orthorhombic LuNiGa2 (Cmcm, orthorhombic), (010) surface plane | RPBE | adsorption energy of whole CO2 in RPBE -1.47 eV
cubic MgSc6S8 (Fm-3m, cubic), (100) surface plane | RPBE | adsorption energy of whole CO2 in RPBE -0.58 eV
Sr3Bi5 (Fdd2), (011) surface | RPBE | adsorption energy of whole CO2 in RPBE -0.75 eV